| formula | case | theory | remark | result |
|---|---|---|---|---|
| polar o-Hf$_{0.5}$Zr$_{0.5}$O$_{2}$ with 12.5% of the cations replaced by Dy and 3.12% of the O sites left vacant as compensation | zero external stress, random alloy modelled by one Hf$_{14}$Zr$_{14}$Dy$_{4}$O$_{62}$ SQS | r2SCAN | not checked against measurements; 4f levels left out | computed bandgap energy (counting any defect levels) 4.2 eV |
| monoclinic Hf$_{0.5}$Zr$_{0.5}$O$_{2}$, space group P21/c, with Sc on 6.25% and Ta on 6.25% of cation sites | zero external stress, random alloy modelled by one Hf$_{14}$Zr$_{14}$Sc$_{2}$Ta$_{2}$O$_{64}$ SQS | HSE06 | not checked against measurements | computed bandgap energy (counting any defect levels) 5.2 eV |
| anatase TiO2 with 1 Sr for Ti and 2 Ta for Ti in 8 formula units | lowest arrangement found, stress-free, space group P1 | DD-PBE0 on r2SCAN+rVV10 geometries | not checked against measurements | computed bandgap energy 3.8 eV |
| nonpolar orthorhombic Pbcn polymorph of HfO$_{2}$ at an Si cation fraction of 6.25% | ε$_{xx}$ = ε$_{yy}$ = 0% referred to the polar phase's (001) plane, this phase's own lowest-energy orientation, one SQS realization, Hf$_{30}$Si$_{2}$O$_{64}$ | r2SCAN+rVV10 | not checked against measurements | computed bandgap energy (counting any defect levels) 4.8 eV |
| tetragonal (P42/nmc) ZrO$_{2}$ co-doped with 3.12 at.% Sc and 3.12 at.% Nb (cation basis) | zero external stress, random alloy modelled by one Zr$_{30}$ScNbO$_{64}$ SQS | r2SCAN | not checked against measurements | computed bandgap energy (counting any defect levels) 3.9 eV |
| tetragonal P42/nmc Hf$_{0.5}$Zr$_{0.5}$O$_{2}$ with Sb substituting 6.25% of the cation sites and charge-compensating vacancies on 1.56% of the O sites | zero external stress, random alloy modelled by one Hf$_{15}$Zr$_{15}$Sb$_{2}$O$_{63}$ SQS | HSE06 | not checked against measurements; the tetragonal cell is distorted, and is tetragonal only on average | computed bandgap energy (counting any defect levels) 4.2 eV |
| ZrO$_{2}$ in the polar orthorhombic Pca2_1 phase | film orientation (111), biaxial strain +1%, switching mode uniform, path via Pbcm with O through the cation planes | HSE06 on r2SCAN+rVV10 geometries | - | computed bandgap energy (at the transition state) 5.5 eV |
| tetragonal (P42/nmc) Hf0.5Zr0.5O2 with Ge on 6.25% of the cation sites | stress-free, one quasi-random Hf15Zr15Ge2O64 cell | HSE06 on r2SCAN+rVV10 geometries | not checked against measurements | computed bandgap energy (counting any defect levels) 5.9 eV |